r2SCAN+rVV10 run on hydroxylated cubic bixbyite Y2O3(111) (3.1 bridging OH/nm²), surface O atom (bonded to 3 Y, and to Ti of the adsorbate; 1.0 Å below the adsorbate-free surface's top heavy atom) beside the adsorbed product of the step O-H* + TiCl4 → O-TiCl3* + HCl, surface coverage 0.52 nm⁻² (remark: the product may have lower forms) finished: min. O-Y bond distance = 2.40 angstrom, longest O-Y bond distance = 2.58 angstrom, O–Ti bond length to the adsorbate = 1.86 angstrom